Relaxed structures from a DFT study of atomic H adsorbed on Rh(211) precovered with 10.1 H per nm²

They can include metastable forms and reference structures, such as a clean host or a free molecule. Learned potentials proposed many of the starting structures, and made any amorphous part.

A slab (H19Rh120), relaxed in rev-vdW-DF2 with the first 60 atoms held:
139
Lattice="13.4753 0 0 -2.6951 13.2031 0 0 0 22.5" pbc="T T F"
Rh 6.738 0 6
Rh -0.27 1.32 6
Rh 6.199 2.641 6
Rh -0.808 3.961 6
Rh 5.66 5.281 6
Rh -1.347 6.601 6
Rh 5.121 7.922 6
Rh -1.887 9.242 6
Rh 4.582 10.562 6
Rh -2.426 11.883 6
Rh 2.156 0.44 6.778
Rh 8.624 1.76 6.778
Rh 1.617 3.081 6.778
Rh 8.085 4.401 6.778
Rh 1.078 5.721 6.778
Rh 7.546 7.042 6.778
Rh 0.539 8.362 6.778
Rh 7.007 9.682 6.778
Rh 0 11.002 6.778
Rh 6.468 12.323 6.778
Rh 11.05 0.88 7.556
Rh 4.043 2.2 7.556
Rh 10.511 3.521 7.556
Rh 3.504 4.841 7.556
Rh 9.972 6.161 7.556
Rh 2.965 7.482 7.556
Rh 9.433 8.802 7.556
Rh 2.426 10.122 7.556
Rh 8.894 11.443 7.556
Rh 1.887 12.763 7.556
Rh 0 0 8.334
Rh 6.468 1.32 8.334
Rh -0.539 2.641 8.334
Rh 5.929 3.961 8.334
Rh -1.078 5.281 8.334
Rh 5.39 6.601 8.334
Rh -1.617 7.922 8.334
Rh 4.851 9.242 8.334
Rh -2.156 10.562 8.334
Rh 4.312 11.883 8.334
Rh 8.894 0.44 9.112
Rh 1.887 1.76 9.112
Rh 8.355 3.081 9.112
Rh 1.347 4.401 9.112
Rh 7.816 5.721 9.112
Rh 0.808 7.042 9.112
Rh 7.277 8.362 9.112
Rh 0.27 9.682 9.112
Rh 6.738 11.002 9.112
Rh -0.269 12.323 9.112
Rh 4.312 0.88 9.89
Rh 10.78 2.2 9.89
Rh 3.773 3.521 9.89
Rh 10.241 4.841 9.89
Rh 3.234 6.161 9.89
Rh 9.702 7.482 9.89
Rh 2.695 8.802 9.89
Rh 9.163 10.122 9.89
Rh 2.156 11.443 9.89
Rh 8.624 12.763 9.89
Rh 13.189 1.316 10.647
Rh 6.184 2.637 10.647
Rh 12.65 3.958 10.648
Rh 5.647 5.28 10.644
Rh 12.114 6.6 10.642
Rh 5.105 7.921 10.649
Rh 11.574 9.241 10.645
Rh 4.568 10.561 10.644
Rh 11.033 11.882 10.649
Rh 4.029 13.201 10.644
Rh 2.133 0.435 11.408
Rh 8.596 1.753 11.42
Rh 1.585 3.075 11.407
Rh 8.057 4.396 11.418
Rh 1.048 5.715 11.408
Rh 7.518 7.037 11.417
Rh 0.51 8.357 11.413
Rh 6.978 9.678 11.419
Rh -0.029 10.997 11.415
Rh 6.439 12.317 11.413
Rh 11.054 0.881 12.189
Rh 4.046 2.201 12.186
Rh 10.506 3.518 12.185
Rh 3.511 4.842 12.183
Rh 9.98 6.162 12.182
Rh 2.968 7.482 12.186
Rh 9.438 8.804 12.185
Rh 2.428 10.123 12.184
Rh 8.897 11.444 12.189
Rh 1.889 12.763 12.184
Rh 13.449 0.006 13.033
Rh 6.434 1.303 13.031
Rh 12.922 2.626 13.038
Rh 5.894 3.954 13.02
Rh 12.378 5.293 13.035
Rh 5.358 6.597 13.02
Rh 11.834 7.907 13.032
Rh 4.816 9.247 13.033
Rh 11.288 10.556 13.024
Rh 4.297 11.88 12.999
Rh 1.872 1.772 13.733
Rh 1.354 4.403 13.723
Rh 0.802 7.026 13.734
Rh 8.857 0.431 13.754
Rh 8.338 3.073 13.771
Rh 7.805 5.719 13.774
Rh 7.266 8.365 13.773
Rh 0.261 9.679 13.773
Rh 6.7 10.999 13.753
Rh -0.28 12.325 13.772
H -0.394 4.047 14.198
H 1.095 0.238 14.45
H 7.025 4.188 14.445
H 6.491 6.828 14.445
H -0.512 8.132 14.445
H -1.051 10.787 14.447
Rh 4.274 0.875 14.467
H 7.546 1.537 14.459
Rh 10.741 2.198 14.467
Rh 3.715 3.507 14.466
Rh 10.199 4.838 14.465
Rh 3.176 6.151 14.466
Rh 9.669 7.473 14.464
Rh 2.659 8.793 14.468
H 5.934 9.461 14.459
Rh 9.134 10.108 14.465
Rh 2.137 11.438 14.459
Rh 8.605 12.759 14.476
H 6.829 12.395 14.96
H 11.557 0.994 15.462
H 4.47 2.293 15.498
H 10.908 3.603 15.51
H 3.892 4.919 15.51
H 10.413 6.249 15.495
H 3.397 7.563 15.498
H 9.916 8.899 15.475
H 2.89 10.211 15.483
H 9.418 11.537 15.454
H 2.345 12.861 15.484

A slab (H19Rh120), relaxed in rev-vdW-DF2 with the first 60 atoms held:
139
Lattice="13.4753 0 0 -2.6951 13.2031 0 0 0 22.5" pbc="T T F"
Rh 6.738 0 6
Rh -0.27 1.32 6
Rh 6.199 2.641 6
Rh -0.808 3.961 6
Rh 5.66 5.281 6
Rh -1.347 6.601 6
Rh 5.121 7.922 6
Rh -1.887 9.242 6
Rh 4.582 10.562 6
Rh -2.426 11.883 6
Rh 2.156 0.44 6.778
Rh 8.624 1.76 6.778
Rh 1.617 3.081 6.778
Rh 8.085 4.401 6.778
Rh 1.078 5.721 6.778
Rh 7.546 7.042 6.778
Rh 0.539 8.362 6.778
Rh 7.007 9.682 6.778
Rh 0 11.002 6.778
Rh 6.468 12.323 6.778
Rh 11.05 0.88 7.556
Rh 4.043 2.2 7.556
Rh 10.511 3.521 7.556
Rh 3.504 4.841 7.556
Rh 9.972 6.161 7.556
Rh 2.965 7.482 7.556
Rh 9.433 8.802 7.556
Rh 2.426 10.122 7.556
Rh 8.894 11.443 7.556
Rh 1.887 12.763 7.556
Rh 0 0 8.334
Rh 6.468 1.32 8.334
Rh -0.539 2.641 8.334
Rh 5.929 3.961 8.334
Rh -1.078 5.281 8.334
Rh 5.39 6.601 8.334
Rh -1.617 7.922 8.334
Rh 4.851 9.242 8.334
Rh -2.156 10.562 8.334
Rh 4.312 11.883 8.334
Rh 8.894 0.44 9.112
Rh 1.887 1.76 9.112
Rh 8.355 3.081 9.112
Rh 1.347 4.401 9.112
Rh 7.816 5.721 9.112
Rh 0.808 7.042 9.112
Rh 7.277 8.362 9.112
Rh 0.27 9.682 9.112
Rh 6.738 11.002 9.112
Rh -0.269 12.323 9.112
Rh 4.312 0.88 9.89
Rh 10.78 2.2 9.89
Rh 3.773 3.521 9.89
Rh 10.241 4.841 9.89
Rh 3.234 6.161 9.89
Rh 9.702 7.482 9.89
Rh 2.695 8.802 9.89
Rh 9.163 10.122 9.89
Rh 2.156 11.443 9.89
Rh 8.624 12.763 9.89
Rh 6.723 -0.001 10.644
Rh 13.188 1.32 10.649
Rh 6.184 2.639 10.644
Rh 12.649 3.957 10.647
Rh 5.644 5.278 10.647
Rh 12.11 6.599 10.648
Rh 5.107 7.92 10.644
Rh 11.573 9.24 10.642
Rh 4.565 10.562 10.648
Rh 11.035 11.881 10.645
Rh 2.126 0.434 11.414
Rh 8.593 1.754 11.412
Rh 1.593 3.075 11.407
Rh 8.056 4.393 11.418
Rh 1.045 5.715 11.406
Rh 7.517 7.036 11.416
Rh 0.507 8.355 11.407
Rh 6.978 9.677 11.416
Rh -0.03 10.997 11.412
Rh 6.438 12.319 11.418
Rh 11.052 0.882 12.188
Rh 4.043 2.2 12.183
Rh 10.513 3.521 12.188
Rh 3.505 4.841 12.184
Rh 9.965 6.159 12.184
Rh 2.97 7.482 12.181
Rh 9.439 8.802 12.181
Rh 2.428 10.123 12.184
Rh 8.898 11.444 12.184
Rh 1.887 12.763 12.183
Rh 6.451 1.317 12.997
Rh 12.908 2.646 13.032
Rh 5.894 3.942 13.03
Rh 12.381 5.266 13.036
Rh 5.353 6.594 13.018
Rh 11.838 7.932 13.034
Rh 4.816 9.237 13.018
Rh 11.293 10.546 13.031
Rh 4.275 11.887 13.032
Rh 10.746 13.195 13.022
Rh 1.331 4.412 13.733
Rh 0.812 7.043 13.722
Rh 0.261 9.666 13.733
Rh 8.855 0.437 13.75
Rh 1.873 1.762 13.771
Rh 8.316 3.071 13.751
Rh 7.797 5.713 13.77
Rh 7.262 8.359 13.773
Rh 6.725 11.006 13.772
Rh -0.281 12.319 13.772
H -0.934 6.684 14.197
H 1.1 0.224 14.445
H 0.551 2.88 14.449
H 6.482 6.827 14.444
H 5.948 9.469 14.443
H -1.055 10.77 14.444
Rh 4.29 0.876 14.459
Rh 10.758 2.197 14.476
Rh 3.733 3.514 14.466
H 7.005 4.175 14.458
Rh 10.199 4.838 14.466
Rh 3.174 6.148 14.465
Rh 9.657 7.479 14.463
Rh 2.636 8.791 14.464
Rh 9.128 10.114 14.463
Rh 2.118 11.434 14.466
H 5.392 12.104 14.458
Rh 8.593 12.748 14.465
H 8.984 1.832 14.959
H 11.575 0.976 15.453
H 4.514 2.302 15.476
H 11.03 3.637 15.455
H 3.934 4.934 15.494
H 10.364 6.243 15.509
H 3.359 7.561 15.504
H 9.888 8.893 15.486
H 2.86 10.204 15.494
H 9.376 11.541 15.474
H 2.362 12.855 15.475
